{"formula": "amorphous SiO2 surface bearing 4.1 OH groups per nm²", "case": "isopropoxodimethylaluminium adsorbed, 1.45 nm² cell, gas at 10 Pa", "xc": "transition-state theory on rev-vdW-DF2//r2SCAN+rVV10", "remark": "not checked against measurements; one patch of a glass that a learned potential made; the reference surface relaxed to a lower form; the slab has a lower form", "log10 of the equilibrium fractional coverage by the intact molecule, ignoring reactions (250 °C)": -1.2}
{"formula": "a-Si3N4 with 4.3 NH2/nm² and 4.3 NH/nm²", "case": "HfCl4 adsorbed on a full inhibitor layer of CF3COOH (bound by CF3COOH + NH2* → C2O2F3* + NH3; 3.4 per nm²), 1.16 nm² cell, gas at 10 Pa", "xc": "transition-state theory on optB88-vdW//r2SCAN+rVV10", "remark": "not checked against measurements; one patch of a glass that a learned potential made; the slab has a lower form; with estimated vibrations", "log10 of the equilibrium fractional coverage by the intact molecule, ignoring reactions (250 °C)": -5.0}
{"formula": "clean (0001) facet of Ru", "case": "TiCl4 adsorbed on a full inhibitor layer of aniline (bound by aniline → C6H6N* + ½ H2; 1.9 per nm²), less one molecule per cell,, 1.57 nm² cell, gas at 10 Pa", "xc": "transition-state theory on optB88-vdW//r2SCAN+rVV10", "remark": "not checked against measurements; with estimated vibrations", "log10 of the equilibrium fractional coverage by the intact molecule, ignoring reactions (250 °C)": 0.0}